Compound, Space group, System, Theory, Remark, Isotropic hyperfine parameter a(⁹³Nb) [MHz]
monoclinic hafnium(IV) oxide, P21/c, "complex of a Nb substitutional on Hf and an O vacancy defect (NbHf–VO), charge -1, spin 1, on the O site with 4 Hf at a mean 2.20 Å, about C1 symmetry, nucleus: Nb with 6 O at 2.12 to 2.26 Å, part of the defect and with the most spin", PBEsol on HSE06 geometries, "transition-metal guests' couplings missed their lab check; much of the isotropic part may be the PAW potential's error; the PAW potential put a test molecule's isotropic part far off; the orbital term is left out, and may be large", -95.2